Simulation summary

According to r2SCAN, the (1 1 0) face of Cu1 Hg1 Se2 (I-42d) has a surface energy of 0.34 J/m².